LiNbO2 (P63/mmc), Re substituting for Li, 1 in 8 by LDA -> computed electronic gap between occupied and empty levels 0.425 eV
FeCoSi (Pnma, no. 62) by PBEsol+DMFT -> maximum PM-phase persistent d-shell moment 1.286 Bohr magnetons, largest instantaneous d-shell magnetic moment 2.054 Bohr magnetons, mass enhancement m*/m 2.528
TiPt2S2Se4 (P-3m1), neutral Se vacancy (site 2 of 2), 36-atom cell by optB88-vdW -> near-Fermi-level density of states (DOS, window half-width ≈ 0.4 eV) 0.406 states/eV per atom
Ta2VO6 (C2/m, no. 12), (010) slab, 7.4 Å film by LDA -> total magnetic moment per atom 0.33 Bohr magnetons per atom